Computed values

Cs2SeI4 (I4/mmm) by r2SCAN+rVV10 -> density 4.40 g/cm³, energy above competing phases 103 meV/atom, cohesive energy 2.40 eV/atom, states at Fermi level 0.18 per eV per atom
Ca3SbN (P6_3/mmc) by HSE06 -> calculated least direct gap 1.55 eV, calculated band gap with spin-orbit coupling 1.43 eV
ZnV2O6 (R3) by r2SCAN -> formation energy -2.2 eV/atom
ThMn4As4 (P2/m) by HSE06 -> calculated least direct gap 0.19 eV